Calculated properties

r²SCAN+rVV10 predicts that amorphous Al76Ti24 oxide (remark: a learned potential made the glass; this method failed its lab check; its conductivities tend to be low) has an Allen-Feldman thermal conductivity at 100 K of 0.547 W/(m K), an Allen-Feldman thermal conductivity at 150 K of 0.865 W/(m K), an Allen-Feldman thermal conductivity at 200 K of 1.11 W/(m K), an Allen-Feldman thermal conductivity at 250 K of 1.29 W/(m K), an Allen-Feldman thermal conductivity at 400 K of 1.60 W/(m K) and an Allen-Feldman thermal conductivity at 500 K of 1.70 W/(m K).